crystal, symmetry, system, theory, remark, surface energy per unit area [J/m²]
Sc2Fe2RuAl, "C2/m, No. 12", (010)-oriented surface, r²SCAN, -, 1.93
BeSiAs2, "Pna2_1, No. 33", (110)-oriented surface, r²SCAN, may be polar, 0.93
wurtzite AlP, -, (21-30)-oriented surface, r2SCAN+rVV10, -, 1.08
Ta5Re2Pd, "P4/mmm, No. 123", (100)-oriented surface, r²SCAN, -, 2.76
Ba4Cu3Te3, "P-3m1, No. 164", (01-12)-oriented surface, r²SCAN, -, 0.44
cubic BAs, F-43m, (211) surface, r2SCAN+rVV10, may be polar, 2.12
NaTi2N3, "P-3m1, No. 164", (0001)-oriented surface, r²SCAN, may be polar, 2.35
CsLiCdSe2, "I-4m2, No. 119", (001)-oriented surface, r2SCAN+rVV10, -, 0.36
kagome Fe3Sn2, -, (02-21)-oriented surface, r²SCAN, perhaps lowered by a distortion, 1.15
PbLa2S4, I-42d, (112) surface, r²SCAN, -, 0.57
ScZrOs2, "Fm-3m, No. 225", (311)-oriented surface, r²SCAN, -, 2.49
LuTa3ReOs3, "R-3m, No. 166", (10-11)-oriented surface, r²SCAN, -, 2.51
Ca6Mg23, Fm-3m, (331) surface, GGA-PBEsol, -, 0.76
K4Cu2Te2S, "Pbcn, No. 60", (011)-oriented surface, r²SCAN, perhaps lowered by a distortion, 0.24
LiPt2Zn, "Fm-3m, No. 225", (210)-oriented surface, r²SCAN, -, 1.66
La3CBi, Pnma, (111) surface, r²SCAN, -, 0.77